DFT results

* UCrO4(001) (space group P21/c), 10.7 Å film: r²SCAN (remark: doubtful) IP 4.11 eV
* SrScSb (space group P4/nmm): r²SCAN electronic DOS in a window of about ±0.4 eV centered on the Fermi energy 0.957 states/eV per atom